Computed values

formula & symmetry & theory & remark & result \\
\hline
ordered Ag2CdSiSe0.5S3.5 & Pm, No. 6 & MS-PBEl & - & directionally averaged hole effective mass (harmonic mean) 0.811 m_0 \\
CsScO2 & P63/mmc & DFT (r2SCAN) & - & directionally averaged hole effective mass (harmonic mean) 1.148 m_0; GH 54.70 GPa; VRH Young's modulus 139.3 GPa; elastic modulus C11 223.0 GPa; elastic modulus C12 71.49 GPa \\
ordered Cd0.8Zn0.2S0.6Se0.4 & R3m, No. 160 & r2SCAN+SOC & - & directionally averaged hole effective mass (harmonic mean) 0.377 m_0 \\
CdMg4SSe4 & Imm2 & DFT-PBEsol & doubtful & directionally averaged hole effective mass (harmonic mean) 0.555 m_0 \\
CaYCuS3 & C2/m, No. 12 & DFT-PBEsol & - & directionally averaged hole effective mass (harmonic mean) 0.476 m_0; GH 36.28 GPa; VRH Young's modulus 91.52 GPa; Poisson's ratio νH in the Hill approximation 0.261; aggregate compressional wave velocity VP 5.324 km s⁻¹ \\
CaLaAsS & R3m & WC & - & directionally averaged hole effective mass (harmonic mean) 0.554 m_0 \\
SrPbO2 & Pmc21 & SCAN+rVV10 & - & directionally averaged hole effective mass (harmonic mean) 0.372 m_0 \\
ordered Mg0.5Cd0.25Zn0.25S & Cm, No. 8 & DFT-PBEsol & - & directionally averaged hole effective mass (harmonic mean) 0.545 m_0; GH 20.02 GPa; VRH Young's modulus 54.25 GPa; Poisson's ratio νH in the Hill approximation 0.355; aggregate compressional wave velocity VP 5.180 km s⁻¹ \\
ZnIr2Se4 & Fd-3m, No. 227 & DFT-PBEsol & - & directionally averaged hole effective mass (harmonic mean) 1.087 m_0; GH 40.08 GPa; VRH Young's modulus 105.9 GPa; elastic modulus C11 147.0 GPa; elastic modulus C12 74.70 GPa \\
NiC2N2SeS & Cm, No. 8 & AM05+U+SOC & doubtful & directionally averaged hole effective mass (harmonic mean) 0.802 m_0 \\
CsAgCdO2 & C2/m, No. 12 & DFT-PBEsol & - & directionally averaged hole effective mass (harmonic mean) 1.426 m_0 \\
Rb2MgI4 & I4/mmm, No. 139 & DFT (r2SCAN) & doubtful: two programs disagree under PBEsol & directionally averaged hole effective mass (harmonic mean) 1.460 m_0 \\
SbAsO4 & I41md & DFT-PBEsol & - & directionally averaged hole effective mass (harmonic mean) 0.885 m_0 \\
CuSc3P2Te2 & P-4m2, No. 115 & DFT-PBEsol & doubtful: the gap is so narrow that the bands may be inverted & directionally averaged hole effective mass (harmonic mean) 1.232 m_0 \\
SrHfNbVO8 & Cm, No. 8 & HSE12s+SOC & - & directionally averaged hole effective mass (harmonic mean) 2.285 m_0; GH 30.87 GPa; VRH Young's modulus 78.72 GPa; largest normal-mode wavenumber at the simulation cell's Brillouin-zone center 1015 cm⁻¹; mixing energy relative to SrHfV2O8 and SrHfNb2O8 in the C2/m structure 6.257 meV per atom; Poisson's ratio νH in the Hill approximation 0.275 \\
ordered Cd0.8Zn0.2Se & I-4m2, No. 119 & DFT (LDA) & - & directionally averaged hole effective mass (harmonic mean) 0.135 m_0 \\
Ga2SiSe & I-42d, No. 122 & TASK & - & directionally averaged hole effective mass (harmonic mean) 0.243 m_0 \\
aluminum arsenate & Cmcm, No. 63 & DFT (r2SCAN) & doubtful & directionally averaged hole effective mass (harmonic mean) 2.817 m_0 \\
InAl3P2Sb2 & P-4m2 & DFT (LDA) & - & directionally averaged hole effective mass (harmonic mean) 0.204 m_0; GH 34.25 GPa; VRH Young's modulus 87.56 GPa; elastic modulus C11 119.5 GPa; elastic modulus C12 28.37 GPa \\
CsBe4P3 & P4/mmm, No. 123 & GAM & - & directionally averaged hole effective mass (harmonic mean) 0.278 m_0; GH 39.76 GPa; VRH Young's modulus 95.65 GPa; elastic modulus C11 151.7 GPa; elastic modulus C12 1.45 GPa \\
CsNaTe & P-6m2, No. 187 & SCAN & - & directionally averaged hole effective mass (harmonic mean) 0.755 m_0 \\
Ti2Pt2GeC & R3m, No. 160 & rev-vdW-DF2 & - & directionally averaged hole effective mass (harmonic mean) 0.511 m_0 \\
Mg5ZnTeS2Se3 & P1, No. 1 & DFT (LDA) & - & directionally averaged hole effective mass (harmonic mean) 0.539 m_0; mixing energy relative to Mg5ZnS3Se3 and Mg5ZnTe3Se3 in the R3 structure -0.421 meV per atom \\
Sn3Ge3SeSTe4 & Cm, No. 8 & optPBE-vdW & - & directionally averaged hole effective mass (harmonic mean) 0.207 m_0 \\